Tl<sub>3</sub>BS<sub>3</sub> [P2<sub>1</sub>/m], S<sub>Tl</sub> defect, 4f site at (0.28, 0.55, 0.67) | hybrid DFT (HSE06) (remark: further charges may be stable) | E(+/0) - E<sub>VBM</sub> 1.16 eV | donor ionization energy (+/0) 0.60 eV
BaZnAsF [P4/nmm], V<sub>F</sub> defect | DD-RSH-CAM | E(+/0) - E<sub>VBM</sub> 1.44 eV | donor ionization energy (+/0) 0.01 eV
3R-MoSeS, N<sub>Se</sub> defect | r2SCAN+rVV10 with HSE06 band edges | acceptor ionization energy (0/-) 0.08 eV | E<sub>CBM</sub> - E(0/-) 1.29 eV
Be<sub>2</sub>SnSiAs<sub>4</sub> [I-4], Sb<sub>Sn</sub> defect | r2SCAN with HSE06 band edges | E(+/0) - E<sub>VBM</sub> 1.05 eV | donor ionization energy (+/0) 0.26 eV
Mg<sub>6</sub>ZrO<sub>8</sub> [Fm-3m], Mg<sub>Zr</sub> defect | hybrid DFT (HSE06) (remark: The perfect crystal gains by a distortion that a defect or a carrier set off in another calculation, so it is probably unstable at 0 K, and these numbers are for the undistorted form) | acceptor ionization energy (0/-) 0.78 eV | E<sub>CBM</sub> - E(0/-) 5.43 eV | E(-/2-) - E<sub>VBM</sub> 1.52 eV | E<sub>CBM</sub> - E(-/2-) 4.69 eV
B<sub>2</sub>CS [I-42d], H<sub>i</sub> defect | DD-RSH-CAM | E(+/-) - E<sub>VBM</sub> 1.57 eV | E<sub>CBM</sub> - E(+/-) 0.74 eV
BaMg2Bi2 [P-3m1], Er on Ba's site | r2SCAN+rVV10 with HSE06 band edges (remark: 4f levels left out) | E(+/0) - E<sub>VBM</sub> 1.12 eV | donor ionization energy (+/0) 0.00 eV
corundum (Al<sub>2</sub>O<sub>3</sub>), C<sub>Al</sub>-H<sub>i</sub> pair | PBE0 (remark: C_Al–H_i(-4) can rearrange into a lower defect; some electrons of C_Al–H_i(-4) may be the host's own; C_Al–H_i(-4) may not be converged; the host may rearrange around C_Al–H_i(-3)) | E(3-/4-) - E<sub>VBM</sub> 7.73 eV
zircon-type CeSiO<sub>4</sub>, Cl<sub>O</sub> defect | r2SCAN with HSE06 band edges (remark: further charges may be stable) | E(+/0) - E<sub>VBM</sub> 2.51 eV | donor ionization energy (+/0) 0.67 eV
KBi<sub>2</sub>CuS<sub>4</sub> [Cmc2<sub>1</sub>], S<sub>i</sub> defect | hybrid DFT (HSE06) (remark: further charges may be stable) | E(0/2-) - E<sub>VBM</sub> 1.32 eV | E<sub>CBM</sub> - E(0/2-) 0.18 eV
K<sub>2</sub>UO<sub>4</sub> [I4/mmm], Nb<sub>U</sub> defect | DD-RSH-CAM | E(+/0) - E<sub>VBM</sub> 2.70 eV | donor ionization energy (+/0) 3.51 eV | acceptor ionization energy (0/-) 3.27 eV | E<sub>CBM</sub> - E(0/-) 2.95 eV
SrCa<sub>5</sub>S<sub>6</sub> [C2/m], H<sub>i</sub> defect | r2SCAN with HSE06 band edges | E(+/-) - E<sub>VBM</sub> 2.16 eV | E<sub>CBM</sub> - E(+/-) 1.26 eV
BaAl(BO<sub>3</sub>)F<sub>2</sub> [P-62c], La<sub>Ba</sub> defect | hybrid DFT (HSE06) (remark: further charges may be stable) | E(+/-) - E<sub>VBM</sub> 7.16 eV | E<sub>CBM</sub> - E(+/-) 1.15 eV | E(-/3-) - E<sub>VBM</sub> 7.87 eV | E<sub>CBM</sub> - E(-/3-) 0.43 eV
pyrochlore Lu<sub>2</sub>Sn<sub>2</sub>O<sub>7</sub>, Mg<sub>Lu</sub> defect | r2SCAN with HSE06 band edges | acceptor ionization energy (0/-) 0.80 eV | E<sub>CBM</sub> - E(0/-) 3.62 eV
C<sub>16</sub>H<sub>17</sub>N<sub>3</sub>O<sub>4</sub> [P-1], V<sub>O</sub> defect, Wyckoff position 2i (0.39, 0.95, 0.74) | DD-RSH-CAM | E(+/0) - E<sub>VBM</sub> 0.70 eV | donor ionization energy (+/0) 3.20 eV
Cu<sub>2</sub>InAlSe<sub>4</sub> [I-42m], F<sub>Se</sub> defect | hybrid DFT (HSE06) | E(+/0) - E<sub>VBM</sub> 0.90 eV | donor ionization energy (+/0) 0.28 eV | acceptor ionization energy (0/-) 0.91 eV | E<sub>CBM</sub> - E(0/-) 0.27 eV
MgGeN2 [Cm], Mg vacancy, site 2a at 0.25 0 0.75 | hybrid DFT (HSE06) (remark: further charges may be stable) | E(2+/0) - E<sub>VBM</sub> 0.36 eV | E<sub>CBM</sub> - E(2+/0) 2.40 eV | acceptor ionization energy (0/-) 0.68 eV | E<sub>CBM</sub> - E(0/-) 2.08 eV | E(-/2-) - E<sub>VBM</sub> 1.77 eV | E<sub>CBM</sub> - E(-/2-) 0.99 eV
molybdenite (MoS<sub>2</sub>) [P6<sub>3</sub>/mmc], N<sub>S</sub>-V<sub>Mo</sub> pair | hybrid DFT (HSE06) (remark: N_S–v_Mo(-1) can rearrange into a lower defect; the host may rearrange around N_S–v_Mo(-2); N_S–v_Mo can rearrange into a lower defect) | E(-/2-) - E<sub>VBM</sub> 0.73 eV | E<sub>CBM</sub> - E(-/2-) 0.71 eV
BeCdSi2P4 [I-4], Be vacancy | hybrid DFT (HSE06) (remark: further charges may be stable) | E(2+/+) - E<sub>VBM</sub> 0.43 eV | E<sub>CBM</sub> - E(2+/+) 1.63 eV
PtSnTe [Pca2<sub>1</sub>], Br<sub>Te</sub> defect | hybrid DFT (HSE06) (remark: further charges may be stable) | E(+/0) - E<sub>VBM</sub> 0.17 eV | donor ionization energy (+/0) 0.00 eV
ZnIn<sub>2</sub>Te<sub>3</sub>Se [P1], Al<sub>Zn</sub> defect | r2SCAN+rVV10 with HSE06 band edges (remark: further charges may be stable) | E(+/0) - E<sub>VBM</sub> 1.63 eV | donor ionization energy (+/0) 0.02 eV
alpha-quartz SiO2 [P3221], Cr on Si's site | hybrid DFT (HSE06) | E(+/0) - E<sub>VBM</sub> 1.55 eV | donor ionization energy (+/0) 6.26 eV | acceptor ionization energy (0/-) 4.63 eV | E<sub>CBM</sub> - E(0/-) 3.18 eV | E(-/2-) - E<sub>VBM</sub> 7.29 eV | E<sub>CBM</sub> - E(-/2-) 0.52 eV
β-Si<sub>3</sub>N<sub>4</sub>, Ge<sub>Si</sub> defect | DD-RSH-CAM | E(0/2-) - E<sub>VBM</sub> 5.60 eV | E<sub>CBM</sub> - E(0/2-) 1.31 eV
YScSe<sub>3</sub> [C2/m], Zr<sub>Sc</sub> defect, site at 0 0 0, multiplicity 2, Wyckoff letter a | hybrid DFT (HSE06) | E(+/0) - E<sub>VBM</sub> 1.41 eV | donor ionization energy (+/0) 0.03 eV